Within PBEsol, the band of the O-H stretch of hydrogen-bonded OH bonded to Hf and Si (one mode per cell) at the reacting site before the step O-HfCl3* + MeNH2 → O-HfCl2(NHMe)* + HCl (earlier: HfCl4 binds at O-H and loses Cl as HCl) on α-cristobalite SiO2(101) with 4.9 single silanols per nm² (1.6 nm² cell) (remark: such values missed their lab check in r2SCAN+rVV10) is found to have a harmonic frequency of 3267 1/cm.